DFT results

Task: estimate the r²SCAN with spin–orbit coupling result for GaLa3MnS7 in No. 173.
Answer: orbital moment μL of Mn for spins parallel to the c axis 0.007 Bohr magnetons and Mn orbital moment for magnetization along the a axis 0.007 Bohr magnetons

Task: estimate the r²SCAN with spin–orbit coupling result for MnFe4B2P in I4/mcm.
Answer: B orbital moment for magnetization along the a axis -0.002 Bohr magnetons and P orbital moment for magnetization along the a axis -0.001 Bohr magnetons

Q: What does r²SCAN with spin–orbit coupling give for GaNV2 in No. 194?
A: The V orbital moment for magnetization along the a axis is -0.013 Bohr magnetons.

Q: What does r²SCAN with spin–orbit coupling give for AsFe5 in No. 65?
A: The As orbital moment for magnetization along the a axis is 0.002 Bohr magnetons.